At the GGA-PBEsol level, BaInAlTe$_4$ (space group P4/nbm, no. 125) shows a lowest optical phonon at the zone centre (negative if imaginary) of 27.83 cm⁻¹. According to PET-OMat-S (machine-learned potential), La$_3$YCo$_2$In$_2$ (space group Cm, no. 8) has a volume of 26.7 Å³ per atom. According to optB88-vdW, ZrTiGe(001) (space group I4/mmm, no. 139) (14.8 Å thin film) has a work function of 2.93 eV. At the vdW-DF-cx level, Sn substituting for Sc in ScSCl (space group Pmmn) (1 in 8) (remark: doubtful) shows a net spin moment of the cell of 0.342 μB and a largest spin moment on one atom of 0.078 μB.